First-principles data

ScTi2Al4 (space group I4/mmm) by r2SCAN => volume scaling exponent of the magnetic moment 1.26, incompressibility K 104 GPa
FrRaP (space group Pnma) by r2SCAN+rVV10 => volume 41.1 Å³ per atom
Sr2Ru7O18 (space group P-1) by r2SCAN => elastic stiffness constant C11 248 GPa, elastic stiffness constant C12 93.5 GPa, elastic stiffness constant C13 84.0 GPa, elastic stiffness constant C22 244 GPa, elastic stiffness constant C23 96.4 GPa, elastic stiffness constant C33 167 GPa
Ca3As4 (space group Fdd2) by r2SCAN+rVV10 => pressure derivative of the band gap -36.7 meV/GPa, theoretical volume deformation potential of the band gap aV 1.79 eV, theoretical direct-gap volume deformation potential aV 1.77 eV, incompressibility K 48.9 GPa
La4Ir2S (space group C2/m) by r2SCAN => optical reflectivity R at 450 nm 38 %, optical reflectivity R at 550 nm 31 %, optical reflectivity R at 633 nm 30 %, optical reflectivity R at 650 nm 32 %
FeCu8 (space group I4/mmm) by r2SCAN => largest magnetic moment from the spin density integrated over an atomic sphere 3.05 μ_B
BaNdGaO4 (space group P212121) by r2SCAN shifted to the HSE06 gap => refractive index in the long-wavelength limit 1.96, high-frequency dielectric constant 3.82, refractive index at a wavelength of 589 nm 1.99, long-wavelength birefringence 0.020, birefringence (λ = 589 nm) 0.021, constringence 42
Cs2PbNp2Se6 (space group C2/m) by r2SCAN+rVV10 => formation energy per atom -1.47 eV atom⁻¹